Computed values

- orthorhombic CaSnS3 [No. 62]: HSE06 calculated energy gap 1.6 eV [experiment: CaSnS3 (orthorhombic, Pnma): band gap = 1.72 eV (film)]
- rhombohedral SnGeO3 [No. 148]: HSE06 calculated energy gap 2.8 eV
- monoclinic Sr2Pb3O8 [No. 12]: r²SCAN shifted to the HSE06 gap refractive index n for 589 nm light polarised nearly normal to the b–c plane 2.10, refractive index at 5° from [001] at a wavelength of 589 nm 2.14, index of refraction for b-polarized light (589 nm) 2.15
- tetragonal Cu12Zn3Ge [No. 123]: r2SCAN bulk modulus K 148 GPa